Calculated properties

r2SCAN meta-GGA predicts that a Ga atom (bonded to 4 O; to 5 O without the defect; 3.08 Å from the defect) at an O vacancy holding one H (charge -1; as H on metal; the missing O was bonded to 2 In and 1 Ga; nearest metals In at 1.4 Å, In at 2.1 Å, Ga at 2.7 Å, Ga at 3.2 Å and Zn at 3.2 Å) in amorphous InGaZnO4 with a low mass density of 5.53 g cm⁻³ (remark: such values missed their lab check; a learned potential made the glass; it may ionize in a larger cell; metals trap two of the electrons, and in HSE06 such forms are almost never as stable as charge +1) has a quadrupole coupling C_Q of ⁷¹Ga of 13.8 MHz and a field-gradient asymmetry η of 0.83.
HSE06 on r²SCAN geometries gives a Ga atom (bonded to 5 O; 2.85 Å from the defect) at an O vacancy holding one H (charge -1; as H on metal; the missing O was bonded to 3 Ga and 1 Zn; nearest metals Ga at 2.0 Å, Ga at 2.2 Å, Ga at 2.4 Å, Zn at 2.4 Å and Ga at 3.0 Å) in amorphous In-Ga-Zn oxide (In:Ga:Zn = 1:3:2) (remark: such values missed their lab check; a learned potential made the glass; it may ionize in a larger cell; metals trap two of the electrons, and in HSE06 such forms are almost never as stable as charge +1; includes a lasting rearrangement of the glass; the sign means little, as η is near 1) a quadrupole coupling C_Q of ⁷¹Ga of 15.7 MHz.
LAK on r²SCAN geometries gives a Ga atom (bonded to 5 O; 3.67 Å from the defect) at an O vacancy (charge 0; the missing O was bonded to 2 Ga; nearest metals Ga at 1.3 Å, Ga at 1.6 Å, Ga at 3.0 Å, Ga at 3.5 Å and Ga at 3.7 Å) in amorphous Ga2O3 (remark: such values missed their lab check; a learned potential made the glass; includes a lasting rearrangement of the glass) a quadrupole coupling C_Q of ⁷¹Ga of 18.5 MHz.
HSE06 on r²SCAN geometries gives a Ga atom (bonded to 4 O; to 5 O without the defect; 3.62 Å from the defect) at an O vacancy holding two H (charge +2; as one H on metal and a hydroxyl; the missing O was bonded to 1 In and 2 Ga; nearest metals Ga at 1.8 Å, Ga at 1.9 Å, In at 2.4 Å, Ga at 3.4 Å and In at 3.8 Å) in In-Ga-O in the amorphous phase (In:Ga at. ratio 1:1) (remark: such values missed their lab check; a learned potential made the glass) a quadrupole coupling C_Q of ⁷¹Ga of 14.1 MHz.
HSE06 on r²SCAN geometries gives a Ga atom (bonded to 5 O; to 4 O without the defect; 3.49 Å from the defect) at interstitial H (charge -1; as H on metal; nearest metals Zn at 1.6 Å, In at 1.8 Å, In at 3.2 Å, In at 3.4 Å and Ga at 3.5 Å) in a-InGaZnO (In:Ga:Zn = 2:1:1) (remark: such values missed their lab check; a learned potential made the glass; usually not the lowest form at this charge; includes a lasting rearrangement of the glass) a quadrupole coupling C_Q of ⁷¹Ga of 16.1 MHz.